Calculated properties

alpha-cristobalite SiO₂ (101) surface bearing 4.9 F per square nanometre, ligand transfer F* + Sn(CH3)4 → CH3* + SnF(CH3)3, which hands CH3 to a top Si atom (originally bonded to 3 O and 1 F), lateral cell area of 1.63 nm² by ωB97M-V//r2SCAN+rVV10 with a CCSD(T) cluster correction (remark: r2SCAN+rVV10 missed its lab check on barriers) => activation energy Ea, referenced to the adsorbed state 2.02 eV, energy of the TS referenced to the separated reactants 1.61 eV, reverse activation energy from the adsorbed products 1.82 eV, maximum energy climb along the path through desorption, from any state to a later one 2.02 eV